When SiHN(C(CH3)(NCH3))(CH3) adsorbed on Ru(0001) is calculated with r²SCAN+rVV10//rev-vdW-DF2 (remark: the same calculation in rev-vdW-DF2 missed its lab check), the formation energy w.r.t. CH4(g) + NH3(g) + SiH4(g) + H2(g) is 1.26 eV. We ran optB88-vdW//r²SCAN+rVV10 on MoCl5 adsorbed on a full inhibitor layer of aniline (bound by aniline → C6H6N* + ½ H2; 4.3 per nm²), less one molecule per cell, on bare NiAl(110) (0.92 nm² cell) (remark: not checked against measurements; the inhibitors move aside, over an unknown barrier) and found that its molecular E_ads, negative for exothermic adsorption is -2.26 eV. We ran r²SCAN on an In atom (bonded to 5 O and 1 H; to 5 O without the defect; 1.88 Å from the defect) at interstitial H (charge -1; as H on metal; nearest metals Zn at 1.7 Å, In at 1.9 Å, Zn at 2.5 Å, Zn at 3.2 Å and In at 3.3 Å) in amorphous In-Zn-O with In:Zn = 1:1 (remark: such values missed their lab check, which had only other elements; a learned potential made the glass; usually not the lowest form at this charge) and found that its ¹¹⁵In quadrupolar coupling constant C_Q is -223 MHz and its quadrupolar asymmetry parameter ηQ is 0.51. We ran LC-ωPBE-D3(BJ)/SMD//B3LYP-D4 with no outer waters on the 2H⁺/2e⁻ reduction of [SnCl(OH)4(H2O)]⁻ to [SnCl(OH)2]⁻ and 3 H2O in water (remark: the same calculation in ωB97M-V/SMD missed its lab check; the method's mean absolute error on like measurements is 0.44 V) and found that its standard reduction potential E° versus the standard hydrogen electrode is 0.25 V. When the gas-phase reaction SiBr2I⁻ → SiBrI + Br⁻ is calculated with ωB97M-V//ωB97X-D3(BJ) (remark: not checked against measurements), the dissociation energy D_0 is 2.10 eV. When substitutional niobium on the aluminum site in copper dialuminide [I4/mcm, no. 140] is calculated with r²SCAN, the defect relaxation volume (192-site supercell) is 2.1 Å³, the shortest defect–Al distance is 2.64 Å and the off-center displacement of the Nb defect atom is 0.64 Å. We ran PBEsol on r²SCAN+rVV10 geometries on an unsupported 10-cation-layer slab model of the rutile (P42/mnm) TiO2 (100) surface (bare) (remark: not checked against measurements) and found that its γ_surf (mean of both faces) is 0.82 J m⁻² and its absolute value of the vacuum-level discontinuity across the film is 0.03 eV. We ran r²SCAN on an O atom (bonded to 4 In; 3.49 Å from the defect) at interstitial H (charge +1; as a hydroxyl; nearest metals In at 2.7 Å, In at 2.8 Å, In at 2.8 Å, Ga at 3.0 Å and In at 3.2 Å) in amorphous In-Ga-O with In:Ga = 3:1 (remark: such values missed their lab check; a learned potential made the glass; includes a lasting rearrangement of the glass) and found that its ¹⁷O C_Q is -2.62 MHz and its quadrupolar asymmetry parameter ηQ is 0.21.